LDA on r2SCAN+rVV10 geometries run on free-standing (100) slab of polar orthorhombic (Pca21) ZrO₂ with 6 cation layers, polar axis along c, 1×2 supercell, clean surfaces, 1 Sr substituting for Zr in the second cation layer, 1 O vacancy, both per 51 Å² supercell (remark: the same calculation in r2SCAN+rVV10 missed its lab check; includes a move of the O vacancy to the surface; the doped film is only metastable with the dopants in the middle) finished: segregation energy from the film's middle (negative if favorable) = -0.830 eV per Sr
one-shot HSE06 on r2SCAN+rVV10 orbitals and geometries run on a free-standing (101) film of 6 cation layers cut from tetragonal (P42/nmc) Hf0.5Zr0.5O2, indexed on a 3.6 × 3.6 × 5.2 Å cell, Hf and Zr in alternate planes, bare, doped with 1 Sr for Hf and 1 O vacancy per 45 Å² cell, dopants in the second cation layer (remark: the same calculation in r2SCAN+rVV10 missed its lab check; the doped film is only metastable; the doped film is only metastable with the dopants in the middle) finished: segregation energy from the film's middle (negative if favorable) = -2.159 eV per Sr